Simulation summary

Compound; Symmetry; System; Method; Result
Na₂HgBr₂Cl₂; No. 65; -; BEEF-vdW; Γ-point frequency of the computational cell's topmost phonon branch 166.9 1/cm
In₃AlSb₄; No. 25; -; MACE-MPA-0 (machine-learned potential); Γ-point frequency of the computational cell's topmost phonon branch 287.3 1/cm
VRhIn; P4/nmm; -; PET-MAD-S 1.6 (machine-learned potential); Γ-point frequency of the computational cell's topmost phonon branch 322.6 1/cm
TiRh₂Ge₂; No. 69; -; PET-OMAD-S (machine-learned potential); Γ-point frequency of the computational cell's topmost phonon branch 347.8 1/cm
TlCu3S2; C2/m; -; PET-OMat-S (machine-learned potential); Γ-point frequency of the computational cell's topmost phonon branch 317.0 1/cm
SnPbGe2CSi3; Pm; -; HSE12s; Γ-point frequency of the computational cell's topmost phonon branch 902.3 1/cm
Zn₃CdSe₄; No. 38; -; HSE06; "Γ-point frequency of the computational cell's topmost phonon branch 221.6 1/cm; ΔE_mix vs. P42/mnm CdSe and P42/mnm ZnSe 13.62 meV per atom"
CaClAt; No. 129; -; HSE06+D3; Γ-point frequency of the computational cell's topmost phonon branch 240.9 1/cm
BeAg₂SnTeSe₃; No. 1; -; PBEsol; "Γ-point frequency of the computational cell's topmost phonon branch 468.4 1/cm; ΔE_mix vs. I4̄ BeAg₂SnSe₄ and I4̄ BeAg₂SnTe₄ 7.155 meV per atom; reciprocal of the direction-averaged inverse hole effective mass 0.123 m_e"
Ca₂Al₄Se₃S₅; No. 1; -; PBEsol; "Γ-point frequency of the computational cell's topmost phonon branch 491.5 1/cm; ΔE_mix vs. Cccm CaAl₂Se₄ and Cccm CaAl₂S₄ 8.839 meV per atom"
RbNa₅H₆; No. 189; -; r²SCAN; Γ-point frequency of the computational cell's topmost phonon branch 1003 1/cm
SnAs3; Pmm2; -; PET-MAD-S 1.6 (machine-learned potential); Γ-point frequency of the computational cell's topmost phonon branch 215.4 1/cm
AgMnInTe₃; No. 1; -3% equibiaxial strain in (100); r²SCAN; "Γ-point frequency of the computational cell's topmost phonon branch 204.4 1/cm; largest local spin magnetic moment μ_spin 4.429 μB; total energy per atom referenced to zero strain 9.347 meV per atom; average in-plane stress (tensile positive) -1.499 GPa"
Ga₃AlP₃N; No. 25; -; HSE06; Γ-point frequency of the computational cell's topmost phonon branch 545.9 1/cm
Li₂SnGeSe₄; No. 8; -; SevenNet-l3i5 (machine-learned potential); Γ-point frequency of the computational cell's topmost phonon branch 308.1 1/cm
Y₂S₂Se; No. 166; -; rVV10; Γ-point frequency of the computational cell's topmost phonon branch 290.0 1/cm
V2MnIr3; P4/mmm; -; PET-OMat-S (machine-learned potential); Γ-point frequency of the computational cell's topmost phonon branch 242.4 1/cm
monoclinic sodium azide; -; -; PBEsol; Γ-point frequency of the computational cell's topmost phonon branch 2178 1/cm
HfZr₂PbO₈; No. 121; -; r²SCAN; Γ-point frequency of the computational cell's topmost phonon branch 686.7 1/cm
SrH2PbO2BrCl; Cm; -; r²SCAN; "Γ-point frequency of the computational cell's topmost phonon branch 3766 1/cm; ΔE_mix vs. Cm SrH₂PbO₂Br₂ and Cm SrH₂PbO₂Cl₂ 4.145 meV per atom"
BeCdSn₂SbAs₃; No. 8; -; r²SCAN; "Γ-point frequency of the computational cell's topmost phonon branch 475.9 1/cm; ΔE_mix vs. I4̄2m BeCdSn₂As₄ and I4̄2m BeCdSn₂Sb₄ 14.09 meV per atom"
Rb₂CaClI₃; No. 71; -; r²SCAN; Γ-point frequency of the computational cell's topmost phonon branch 285.6 1/cm
KMgSb; No. 129; -; PBEsol; Γ-point frequency of the computational cell's topmost phonon branch 266.0 1/cm
CdSiPBi; No. 24; -; r²SCAN; Γ-point frequency of the computational cell's topmost phonon branch 413.4 1/cm
SrPtSiGe₂; No. 42; -; SevenNet-l3i5 (machine-learned potential); "Γ-point frequency of the computational cell's topmost phonon branch 314.9 1/cm; ΔE_mix vs. I4mm SrPtGe₃ and I4mm SrPtSi₃ 39.21 meV per atom"
La3Te2O; C2/m; -; MACE-MPA-0 (machine-learned potential); Γ-point frequency of the computational cell's topmost phonon branch 186.7 1/cm
Cs₂ThIBr₅; No. 8; -; PET-OMat-S (machine-learned potential); "Γ-point frequency of the computational cell's topmost phonon branch 176.4 1/cm; ΔE_mix vs. P3̄m1 Cs₂ThI₆ and P3̄m1 Cs₂ThBr₆ 2.055 meV per atom"
YPb₂; No. 11; -; MACE-MPA-0 (machine-learned potential); Γ-point frequency of the computational cell's topmost phonon branch 133.9 1/cm
Ag₂Cd₂I₅Cl; No. 8; -; r²SCAN; Γ-point frequency of the computational cell's topmost phonon branch 179.9 1/cm
In₂Sb₂Te₃SSe₂; No. 6; -; r²SCAN+D3(BJ); Γ-point frequency of the computational cell's topmost phonon branch 279.3 1/cm
Au₂SbSe; No. 8; -; PET-OMAD-S (machine-learned potential); Γ-point frequency of the computational cell's topmost phonon branch 152.6 1/cm
Rb₂KInI₃Br; No. 6; -; r²SCAN; "Γ-point frequency of the computational cell's topmost phonon branch 115.9 1/cm; ΔE_mix vs. P2/m Rb₂KInBr₄ and P2/m Rb₂KInI₄ 4.185 meV per atom"